Calculated properties

At the harmonic transition-state theory on rev-vdW-DF2 level, SiH₄(a) → SiH₃(a) + H(a) on the Mo(110) surface with a preadsorbed bromine density of 3.6 atoms/nm² (slab cell with a surface area of 1.12 nm²) (remark: this method missed its lab check on clean surfaces' barriers) shows a log10 of the reaction probability per collision from the gas (300 °C, if the layer doesn't block it) of 0.0.

According to harmonic transition-state theory on rev-vdW-DF2, the dissociation of adsorbed N₂H₄ into adsorbed NH₂NH and H on Ru(0001) with 1.3 preadsorbed ethylbenzene molecules per nm² (1.59 nm² cell, PhEt: ethylbenzene) (remark: this method missed its lab check on clean surfaces' barriers; any barrier to entering the layer is left out) has a log10 of the reaction probability per collision from the gas (300 °C, if the layer doesn't block it) of 0.0.

At the harmonic transition-state theory on r2SCAN+rVV10//rev-vdW-DF2 level, HCOOH(a) → COOH(a) + H(a) on the Rh(111) surface with a preadsorbed chlorine density of 6.0 atoms/nm² (slab cell with a surface area of 1.01 nm²) (remark: the same calculation in rev-vdW-DF2 missed its lab check on clean surfaces' barriers; any barrier to entering the layer is left out; the slab's lower magnetic state isn't used) shows a log10 of the reaction probability per collision from the gas (300 °C, if the layer doesn't block it) of -0.8.